DFT results

indium aluminum arsenide (In7AlAs8) in No. 216, vacant indium site, 4a site at (0, 0, 0) by HSE06 hybrid DFT => (+1/0) charge transition level above the VBM 0.69 eV, donor ionization energy (+1/0) 0.00 eV
Ag4P2S7 in No. 15, arsenic at the sulfur position, 4e Wyckoff site, (x, y, z) = (0, -0.0, 0.25) by r2SCAN with HSE06 band edges => (+1/0) charge transition level above the VBM 0.45 eV, donor ionization energy (+1/0) 2.45 eV, acceptor ionization energy (0/-1) 1.15 eV, (0/-1) charge transition level below the CBM 1.75 eV
rutile SnO2, vacant tin site by PBE0 (remark: v_Sn(0) can rearrange into a lower defect; the host may rearrange around v_Sn(0); the host may rearrange around v_Sn(-1); v_Sn can rearrange into a lower defect) => acceptor ionization energy (0/-1) 2.31 eV
cotunnite-type CaH2 in No. 62, hydrogen interstitial by DD-RSH-CAM => (+1/-1) charge transition level above the VBM 3.01 eV, (+1/-1) charge transition level below the CBM 2.02 eV